Computed values

## amorphous Si3N4 (F: 4.3 nm⁻², NH: 4.3 nm⁻²), N atom (bonded to 2 C, and to Si of the surface) of intact adsorbed pyridine, coverage = 0.86/nm2
PBEsol ΔSCF on r2SCAN+rVV10 geometries results
remark: its lab check passed, but had no case like this; one small patch, and a learned potential made the glass; the surface is metastable, as it has a lower form; less sure, as electrons probably drifted into a level that the hole pulls down
N 1s core-level binding energy (CLBE, from the surface's pre-adsorption vacuum level, aligned to one measured peak): 405.81 eV
ΔBE(N 1s) vs. the substrate peak: 2.88 eV